Simulation summary

| formula | case | theory | remark | energy of the S = 1 state relative to the broken-symmetry S = 0 state [kJ/mol] | energy of the S = 2 state relative to the broken-symmetry S = 0 state [kJ/mol] | energy of the S = 0 state relative to the broken-symmetry S = 0 state [kJ/mol] | energy of the S = 3 state relative to the broken-symmetry S = 0 state [kJ/mol] |
|---|---|---|---|---|---|---|---|
| gaseous V2(C8H6)(C5H5)2 (C8H6 has SMILES C1=CC2=CC=CC2=C1) | from the crystal with space group P21/c, 4 formula units per primitive cell | r2SCAN on an unrelaxed geometry taken from a crystal | the crystal's bond lengths may be wrong, to judge by measurements | 50 | 78 | 123 | 123 |